amorphous In-Ga oxide (In:Ga = 1:5), Ga atom (bonded to 5 O; 3.68 Å from the defect) at an O vacancy holding one H (charge -1; as H on metal; the missing O was bonded to 1 In and 2 Ga; nearest metals Ga at 1.7 Å, In at 1.9 Å, Ga at 2.1 Å, Ga at 3.1 Å and Ga at 3.6 Å)
functional: DFT-r2SCAN
remark: such values missed their lab check; a learned potential made the glass; metals trap two of the electrons, and in HSE06 such forms are almost never as stable as charge +1
quadrupole coupling C_Q of ⁷¹Ga: -12.5 MHz
field-gradient asymmetry η: 0.78

amorphous In-Ga oxide (In:Ga = 1:2), Ga atom (neighbours O at 1.85, 1.94, 2.05 and 2.05 Å; H at 1.72 Å; nearest metal Ga at 2.96 Å; 1.72 Å from the defect) at an O vacancy holding one H (charge +1; as H on metal; the missing O was bonded to 1 In and 2 Ga; nearest metals Ga at 1.9 Å, In at 2.3 Å, Ga at 2.5 Å, Ga at 2.8 Å and Ga at 3.5 Å)
functional: LAK on r2SCAN geometries
remark: such values missed their lab check; a learned potential made the glass
quadrupole coupling C_Q of ⁷¹Ga: 21.8 MHz
field-gradient asymmetry η: 0.60

non-crystalline Ga-Zn oxide of metal composition Ga:Zn = 2:1, Ga atom (bonded to 4 O; 3.65 Å from the defect) at an O vacancy (charge +2; the missing O was bonded to 2 Ga and 1 Zn; nearest metals Ga at 2.3 Å, Zn at 2.3 Å, Ga at 2.4 Å, Ga at 3.1 Å and Ga at 3.4 Å)
functional: LAK on r2SCAN geometries
remark: such values missed their lab check; a learned potential made the glass
quadrupole coupling C_Q of ⁷¹Ga: 20.9 MHz

non-crystalline Ga-Zn oxide of metal composition Ga:Zn = 5:1, Ga atom (bonded to 4 O; 3.93 Å from the defect) at two interstitial H from a split H2 (charge 0; as one H on metal and a hydroxyl; the metals nearest to either H are Ga at 1.6 Å, Ga at 2.4 Å, Ga at 2.5 Å, Zn at 2.8 Å and Ga at 3.0 Å)
functional: DFT-r2SCAN
remark: such values missed their lab check; a learned potential made the glass
quadrupole coupling C_Q of ⁷¹Ga: 21.8 MHz
field-gradient asymmetry η: 0.79

amorphous Ga2O3, Ga atom (bonded to 4 O; 2.66 Å from the defect) at an O vacancy holding one H (charge +1; as H on metal; the missing O was bonded to 3 Ga; nearest metals Ga at 1.9 Å, Ga at 2.2 Å, Ga at 2.6 Å, Ga at 2.7 Å and Ga at 2.9 Å)
functional: HSE06 on r2SCAN geometries
remark: such values missed their lab check; a learned potential made the glass
quadrupole coupling C_Q of ⁷¹Ga: 10.0 MHz

a-InGaZnO (In:Ga:Zn = 1:4:1), Ga atom (bonded to 4 O; 3.65 Å from the defect) at an O vacancy holding two H (charge 0; as two H on metals; the missing O was bonded to 3 Ga; nearest metals Ga at 2.1 Å, Ga at 2.3 Å, Ga at 2.9 Å, Zn at 3.0 Å and Ga at 3.2 Å)
functional: HSE06 on r2SCAN geometries
remark: such values missed their lab check; a learned potential made the glass; includes a lasting rearrangement of the glass
quadrupole coupling C_Q of ⁷¹Ga: -19.7 MHz

a-InGaZnO (In:Ga:Zn = 1:3:2), Ga atom (bonded to 4 O; 3.57 Å from the defect) at interstitial H (charge +1; as a hydroxyl; nearest metals Ga at 2.4 Å, Zn at 2.6 Å, In at 3.0 Å, Ga at 3.1 Å and Zn at 3.3 Å)
functional: HSE06 on r2SCAN geometries
remark: such values missed their lab check; a learned potential made the glass
quadrupole coupling C_Q of ⁷¹Ga: -21.5 MHz

amorphous In-Ga-Zn oxide (In:Ga:Zn = 3:2:1), Ga atom (bonded to 4 O at 1.83 to 1.88 Å) (the higher in coupling of 2 such), defect-free, quenched sample 3
functional: HSE06 on r2SCAN geometries
remark: such values missed their lab check; a learned potential made the glass; the sign means little, as η is near 1
quadrupole coupling C_Q of ⁷¹Ga: -19.1 MHz